Computed values

Crystal; Space group; Method; Average K Bader charge [e]; Average Ba Bader charge [e]; Average Nb Bader charge [e]; Average O Bader charge [e]
KBa3NbO6; R-3c; r2SCAN; 0.79; 1.55; 2.77; -1.37